Calculated properties

The (010) facet of ordered In0.6Ga0.4P0.6As0.4 [Imm2] (4.0 Å thick) was studied in SevenNet-0 (machine-learned potential), where its surface energy per unit area equals 0.44 J m⁻².

TiGeSi [Fdd2] was studied in PW91 (remark: doubtful: it includes the strain energy of another functional's geometry), where its enthalpy of formation equals -0.44 eV per atom.

Fe3Co2 intermetallic [R-3m] was studied in CHGNet 0.3.0 (machine-learned potential), where its volume equals 11.4 Å³ per atom.

Within GGA-PBE, the (010) facet of BiSb3S2Te4 [Cm] (6.3 Å thick) is found to have a surface energy per unit area of 0.28 J m⁻².

The (010) facet of FeB-type hafnium monosilicide [Pnma] (7.5 Å thick) was studied in GGA-PBEsol, where its surface energy per unit area equals 2.12 J m⁻².

the yttrium bismuth selenide Y3BiSe4 [Pm-3m] was studied in MACE-MPA-0 (machine-learned potential), where its isotropic shear modulus μ (Hill approximation) equals 13.54 GPa, its isotropic Young's modulus in the Voigt–Reuss–Hill (VRH) scheme equals 38.12 GPa and its highest Gamma-point phonon wavenumber of the calculated cell equals 164.4 cm⁻¹.

Within GGA-PBE, a neutral In-on-Ga antisite in InGaAl2O6 [R3] (40-atom cell) is found to have an average outward displacement of the defect's nearest neighbors of 0.109 Å and a largest displacement of a host atom of 0.142 Å.

Within SevenNet-l3i5 (machine-learned potential), the titanium niobium nitride TiNbN2 [P3m1] is found to have a lowest q = 0 optical phonon frequency ν_opt (minus sign if imaginary) of 120.4 cm⁻¹.

Within SevenNet-0 (machine-learned potential), the lead tin oxide PbSn3O8 [Cmmm] is found to have a K0 of 151 GPa.

An isolated sheet of Sn2GeTe6 was studied in DFT-LDA, where its work function Φ equals 5.25 eV.

Ga_Ge (next to 3 Ge and 1 Sn) in SnGe2C [R3m] (substituted fraction x = 1/14) was studied in PET-OMat-S (machine-learned potential), where its energy of substitution equals 0.23 eV.

Within DFT-LDA, the (001) facet of AgCuSn intermetallic [I4/mmm] (12.8 Å thick) is found to have a work function Φ of 4.66 eV.